{"formula": "tetragonal (P42/nmc) Hf0.5Zr0.5O2 with Ce on 3.12% of the cation sites", "case": "stress-free, one quasi-random Zr16Hf15CeO64 cell", "xc": "DFT (r2SCAN)", "remark": "not checked against measurements", "shortest edge of the pseudocubic cell [Å]": 5.087, "middle edge of the pseudocubic cell [Å]": 5.088, "longest edge of the pseudocubic cell [Å]": 5.224}
{"formula": "copper iodide", "sg": "P6₃mc, No. 186", "experimental value": "CuI (γ, F-43m): band gap 3.1 eV (direct)", "xc": "r²SCAN+rVV10//rev-vdW-DF2", "remark": "on a k-mesh that can miss the band edges", "theoretical band gap [eV]": 2.03}
{"formula": "the reaction NH* + O* → OH* + N* on Mo(111)", "xc": "r²SCAN+rVV10//rev-vdW-DF2", "remark": "the same calculation in rev-vdW-DF2 missed its lab check", "activation barrier from the separately adsorbed reactants [eV]": 0.61}
{"formula": "Ta2N", "sg": "P-31m", "case": "interstitial H, another low site, H next to 6 Ta and 2 N, 2.14 Å from the nearest ideal Ta site", "xc": "DFT (r2SCAN)", "shortest H-Ta distance [Å]": 2.16, "shortest H-N distance [Å]": 2.49}